{"formula": "Sc7Te", "sg": "Cmcm", "case": "I substituting for Te, 1 in 4", "xc": "SG4", "remark": "doubtful: it includes the strain energy of another functional's geometry", "substitution energy [eV]": 0.89}